r2SCAN + T-matrix and Boltzmann transport predicts that Bi on C's site in C (Fd-3m) (neutral, 1 unpaired electron, 1e20 defects/cm³, 300 K, relaxation-time approximation) (remark: this method missed its lab check; leaves out scattering by the defect's spin or reorientation) has a frequency at which the cumulative κL reaches 50% of its total of 13 THz and a phonon mean free path (MFP) at which cumulative κ reaches 50% of the total of 95 nm.
LAK on r2SCAN geometries gives an In atom (with a share of the trapped electrons; neighbours O at 2.11, 2.13, 2.24 and 2.34 Å; nearest metal Ga at 2.64 Å; 2.55 Å from the defect) at interstitial H (charge -1; as a hydroxyl; nearest metals In at 2.5 Å, Ga at 2.6 Å, In at 2.6 Å, In at 2.7 Å and In at 3.3 Å) in amorphous In-Ga mixed oxide with a molar In-to-Ga ratio of 2:1 (remark: such values missed their lab check, which had only other elements; a learned potential made the glass; metals trap two of the electrons, and in HSE06 such forms are almost never as stable as charge +1) a ¹¹⁵In C_Q of -246 MHz and an electric field gradient asymmetry parameter of 0.36.
CCSD(T)//ωB97X-D3(BJ) gives gaseous Co(SiH3)(CO)3 (name: tricarbonyl(silyl)cobalt) (remark: not checked against measurements; a large triples correction) a vertical ionization potential of 8.41 eV.
RPBE + harmonic transition-state theory on rescaled r2SCAN geometries and vibrations predicts that diffusion of interstitial Cl in cubic WN (Pm-3m) (in its equilibrium configuration Cl kicks out a host N atom and occupies its site) (remark: not checked against measurements; the lowest interstitial has a host atom off its site, which may take a high barrier to reach; in the undisturbed crystal it would dissolve less, bind to vacancies much more strongly and perhaps move faster; one saddle of the network is mostly a move of host atoms, with an assumed prefactor; a lower path may have been missed) has a log₁₀ D (D in m²/s) at 100 °C of -76.5, a log₁₀ D (D in m²/s) at 400 °C of -46.0, a log₁₀ D (D in m²/s) at 800 °C of -31.8, an apparent activation energy of the diffusion coefficient at 400 °C of 5.08 eV and a base-10 logarithm of the Arrhenius prefactor for diffusion in m²/s at 400 °C of -8.0.
detailed balance with unit sticking on RPBE//rev-vdW-DF2 predicts that CH3N(CH3)CH2CH2NCH2 on the Al-terminated (100) surface of NiAl (remark: the same calculation in rev-vdW-DF2 missed its lab check on binding energies) has a log₁₀ of the desorption rate coefficient in s⁻¹ at 200 °C of 1.8, a log₁₀ of the desorption rate coefficient in s⁻¹ at 300 °C of 5.0 and a log₁₀ of the desorption rate coefficient in s⁻¹ at 400 °C of 7.3.
HSE06 on r2SCAN geometries predicts that an O atom (bonded to 3 Ga; 3.15 Å from the defect) at an O vacancy holding two H (charge +2; as one H on metal and a hydroxyl; the missing O was bonded to 3 Ga; nearest metals Ga at 1.9 Å, Ga at 2.3 Å, Ga at 2.5 Å, Ga at 2.7 Å and Ga at 2.9 Å) in glassy Ga2O3 (remark: such values missed their lab check; a learned potential made the glass) has a ¹⁷O quadrupole coupling C_Q (eQV_zz/h) of 4.99 MHz.
r2SCAN on HSE06 geometries gives F at an interstitial site next to substitutional Mg on the Si site in 4H-SiC (4H polytype, charge 0, spin 1/2, on the quasi-cubic site of Si, about Cs symmetry, nucleus: C with 3 Si at 1.85 to 1.86 Å and 1 Mg at 2.19 Å, with the most spin) (remark: in a test radical the isotropic part was over 25% off the all-electron value) a ¹³C isotropic hyperfine parameter a_iso of 100 MHz and a ¹³C anisotropic hyperfine parameter b (A∥ = a + 2b) of 57.5 MHz.
HSE06-D3(BJ)//r2SCAN+rVV10 gives the etch step (*Si)(*SiH)2Si• + Cl2(g) → (*Si)(*SiH)2SiCl + Cl(g) (the dangling bond taking Cl from Cl2) on Si(110):H (1 H per top Si) (cell area 1.25 nm²) (remark: not checked against measurements; other bonds change too) an E_des of the gaseous product of 1.70 eV.
r2SCAN+rVV10//rev-vdW-DF2 gives RhCl3 on Cl/Rh(111) at an Cl precoverage of 6.0 atoms/nm² (supercell area of 1.01 nm²) (remark: the same calculation in rev-vdW-DF2 missed its lab check on clean surfaces; an adsorbed state may be short-lived; the slab's lower magnetic state isn't used) a chemisorption or physisorption energy (negative if bound) of -3.09 eV.
PBEsol gives Sn diffusion in bulk Ru (remark: the same calculation in r2SCAN missed its lab check) a diffusion barrier of the Sn_RuV_Ru pair of 2.62 eV.
LDA predicts that wurtzite AlN with Mg on 25% of the cation sites and Hf on 25% of the cation sites, with the dopants filling adjacent basal planes in turn (stress-free, Al24Mg12Hf12N48 cell, lowest unconstrained path found for polarization reversal in 48 formula units) (remark: not checked against measurements; its saddle is one of uniform reversal) has an energy barrier for polarization reversal of 33.2 meV per formula unit.
PW6B95-D3(BJ)//ωB97X-D3(BJ) predicts that the gas-phase pre-insertion complex of AlF3 and SiHCl leading to Al(SiHClF)F2 (spin multiplicity 1) (remark: not checked against measurements) has a ΔH(298 K) relative to separated reactants of -135.5 kJ mol⁻¹.
r2SCAN predicts that substitutional Hf on the Al site next to substitutional B on the Al site in w-AlN (charge -1, atom: Hf with 4 N at 2.02 to 2.16 Å and 1 B at 2.35 Å, part of the defect) (remark: the ground state's spin is unsure) has a ground-state Bader charge of Hf of 2.10 e.
LAK on r2SCAN geometries gives an O atom (bonded to 4 In; 3.76 Å from the defect) at an O vacancy holding two H (charge +2; as one H on metal and a hydroxyl; the missing O was bonded to 1 In and 3 Zn; nearest metals Zn at 1.7 Å, In at 1.9 Å, Zn at 2.2 Å, Zn at 2.7 Å and In at 3.3 Å) in amorphous In-Zn mixed oxide with a molar In-to-Zn ratio of 1:2 (remark: such values missed their lab check; a learned potential made the glass) a ¹⁷O quadrupole coupling C_Q (eQV_zz/h) of 1.76 MHz.
HSE06 band edges on the r2SCAN+rVV10 line-up predicts that a short-circuited Rh(001)/KNbO3(001)/Rh(001) capacitor with a tetragonal P4mm film (16 cation planes, NbO2/KO terminated (bottom/top), fcc Rh electrodes strained to the film, abrupt monodomain model, P pointing toward the top interface) (remark: this method missed its lab check; sensitive to the k-mesh; a band edge is near the Fermi level in r2SCAN+rVV10, so carriers may spill into the film) has an electron injection barrier at the electrode from which the polarization points away of 0.40 eV, an electron Schottky barrier height with polarization pointing toward the interface of 0.27 eV, a hole Schottky barrier height with polarization pointing away from the interface of 2.51 eV and an EF − EV at the interface that the polarisation points towards of 2.64 eV.
r2SCAN predicts that N on P's site next to O on P's site in zinc-blende GaP (F-43m) (charge +1, Cs symmetry, local vibrational mode: the 6th highest of 6, in a phonon gap) (remark: its lab check passed, but had no case like this) has a harmonic vibrational wavenumber of 278 cm-1 and a ¹⁸O-labelled mode wavenumber in the harmonic approximation (label replacing the ¹⁶O of the defect) of 268 cm-1.
r2SCAN + transition-state theory with a kT/h prefactor predicts that an O vacancy near the interface of amorphous SiO2 on β-Ga2O3(-201) (5.1 Å into the amorphous SiO2 from interface 1, total charge 0, reaction: Si-Si + HF → Si-F + H-Si) (remark: one path at one site in one model; an end point may not be fully relaxed; not checked against measurements) has a common logarithm of the forward rate coefficient in s⁻¹, with zero-point correction, at 125 °C of -1.8, a common logarithm of the forward rate coefficient in s⁻¹, with zero-point correction, at 400 °C of 4.5, a base-10 logarithm of the reverse rate constant (s⁻¹) including zero-point energy at 125 °C of -23.1 and a base-10 logarithm of the reverse rate constant (s⁻¹) including zero-point energy at 400 °C of -8.2.
LAK on r2SCAN geometries gives a Ga atom (bonded to 5 O; 2.83 Å from the defect) at interstitial H (charge +1; as a hydroxyl; nearest metals Zn at 2.4 Å, Ga at 2.5 Å, Ga at 2.8 Å, Ga at 2.8 Å and Ga at 2.9 Å) in amorphous Ga-Zn oxide (Ga:Zn = 2:1) (remark: such values missed their lab check; a learned potential made the glass; includes a lasting rearrangement of the glass; the sign means little, as η is near 1) a ⁷¹Ga quadrupole coupling constant (C_Q) of 16.4 MHz.
r2SCAN+rVV10 predicts that the band of the rock of CH3 bonded to N (mixed with the antisymmetric N-C stretch of CH3 bonded to N; the 2nd highest in wavenumber of 4 such; 2 modes per cell) at the reacting site before the step O-H* + O-SiMe2(NMe2)* → (O)2SiMe2* + HNMe2 (earlier: SiMe2(NMe2)2 binds at O-H and loses NMe2 as HNMe2) on amorphous SiO2 with 4.1 OH per nm² (1.5 nm² cell) (remark: not checked against measurements; one small patch, and a learned potential made the glass) has an infrared intensity I⊥ (per cell, field perpendicular to the surface plane) of 48 km/mol.
HISS predicts that an O vacancy with added F near the interface of monoclinic HfO2(001) on amorphous SiO2 (d = 1.5 Å from interface 1 into m-HfO2) (remark: one site in one model; a lower state of another sort isn't counted; not checked against measurements) has a passivation reaction energy (negative if exothermic) exchanging atoms with F2 molecules (Fermi level at mid-gap of monoclinic HfO2) of -6.16 eV and a passivation reaction energy (negative if exothermic) from HF, releasing 1/2 H2 (Fermi level at mid-gap of monoclinic HfO2) of -3.12 eV.
r2SCAN on HSE06 geometries gives substitutional Ti on the Si site next to substitutional B on the Si site in beta-Si3N4 (charge 0, spin 1/2, about Cs symmetry, nucleus: B with 4 N at 1.57 to 1.63 Å, part of the defect, 1.63 Å from the atom with the most spin) (remark: in a test radical the isotropic part was over 25% off the all-electron value) an a_iso(¹¹B) of -18.1 MHz and a dipolar hyperfine coupling T of ¹¹B (A∥ = a_iso + 2T) of 1.67 MHz.
RPBE predicts that substitutional C on the S site next to substitutional C on the S site in 2H-MoS2 (2H polytype, at the measured lattice, charge 0, D3h symmetry, local vibrational mode: the highest of 5, shared by the defect's C and C) has a harmonic vibrational wavenumber of 690 cm-1.
HSE06 predicts that a silicon monovacancy near the interface of Si2N2O with the (001) face of silicon (0.9 Å inside Si, measured from interface 1, 2 N + 2 Si bonded) (remark: one site in one model; this method missed its lab check) has an isotropic part of the 29Si hyperfine tensor at the atom with the largest spin, charge state -3 of -380.9 MHz.
r2SCAN predicts that F_i at the I2 fault lying in the (0001) plane in hexagonal Os (P63/mmc) (remark: not checked against measurements) has a segregation energy for the most stable site in the planar fault, with negative values meaning binding of -2.376 eV.
r2SCAN+rVV10 with HSE06 band edges gives interstitial Pd in α-GeSe (Pnma) (remark: a lower state may be missing; less sure for a partly filled d or f shell; a charge may not be stable) a (2+/+) charge transition level above the VBM of 0.20 eV, a (2+/+) charge transition level below the CBM of 1.16 eV, a (+/0) charge transition level above the VBM of 0.34 eV and a (+/0) charge transition level below the CBM of 1.02 eV.
r2SCAN+rVV10 predicts that the reaction Hf(OH)2* + 2 F* → Hf vacancy + HfF2(OH)2(g) at a top Hf atom (originally bonded to 6 F) on HfF4(100) surface (1.52 nm² supercell) (remark: not checked against measurements) has an energy required for desorption of the etch product of 4.19 eV.
transition-state theory on rev-vdW-DF2//r2SCAN+rVV10 predicts that the etch step H2O2(g) → H2O (near the surface, with no covalent bond to it) + O (on its neighbour Si and a further Si), with the surface's Si-Si parted (the first reaction of H2O2 near the Ge-Si back bond of (*Si)2(*SiH)GeH) on Si0.5Ge0.5(100)(2×1) with one H per dimer atom (near the site: one Si atom starts bonded to Si at 2.35, Ge at 2.38, Ge at 2.40, Ge at 2.41 Å, 1.22 nm² cell) (remark: r2SCAN+rVV10 missed its lab check on barriers; another bond may react more easily; one random arrangement of the alloy) has a log10(rate/s⁻¹) per free site, from the gas at 1 Torr and 25 °C of -0.9, a log10(rate/s⁻¹) per free site, from the gas at 1 Torr and 250 °C of 0.5, a log10(rate/s⁻¹) per free site, from the gas at 1 Torr and 600 °C of 1.5, a log10 of the rate constant (s⁻¹) from the adsorbed state at 25 °C of 4.9, a log10 of the rate constant (s⁻¹) from the adsorbed state at 250 °C of 7.9 and a log10 of the rate constant (s⁻¹) from the adsorbed state at 600 °C of 9.5.
PBEsol on r2SCAN geometries predicts that substitutional Ga on the C site in hexagonal Ti2AlC (P63/mmc) (remark: not checked against measurements) has a solution energy of Ga relative to bulk Ga and diamond of 4.81 eV.
HSE06 predicts that a vacancy on the Ga sublattice next to substitutional In on the Ga site in hexagonal GaN (charge -2, spin 1/2, about Cs symmetry, nucleus: Ga with 4 N at 1.93 to 1.96 Å, 3.02 Å from the atom with the most spin) (remark: the isotropic part lacks core polarization) has an isotropic hyperfine parameter a(⁶⁹Ga) of -8.18 MHz and a Ga-69 dipolar hyperfine constant A_dip (A∥ = A_iso + 2A_dip) of 0.26 MHz.
r2SCAN gives N at an interstitial site in cubic NiSi2 (Fm-3m) (ground-state configuration, N adjacent to 2 Si and 1 Ni) a minimum N-Si distance of 1.67 Å, a minimum N-Ni distance of 1.85 Å and a distance from N to the nearest ideal Si lattice site of 1.40 Å.
HSE06 predicts that substitutional Sn on the Hf site next to substitutional Al on the Hf site in baddeleyite-type HfO2 (q = 0, S = 1/2, approximately C1 symmetry) (remark: a lower, rearranged state exists) has a net unpaired spin on all aluminum atoms combined of -0.01 electrons, a net unpaired spin on all hafnium atoms combined of -0.01 electrons, a net unpaired spin on all oxygen atoms combined of 1.03 electrons and a net unpaired spin on all tin atoms combined of -0.01 electrons.
RPBE//rev-vdW-DF2 gives the reaction SiH3CH3* → SiH2CH3* + H* on Si-terminated CoSi2(111) precovered with 5.4 CH3 per nm² (1.12 nm² cell) (remark: the surface itself rearranges; DFT didn't follow the whole path; the reactant is unbound in this method, so this means little) a forward barrier Ea,fwd, referenced to the adsorbed reactant of 0.76 eV.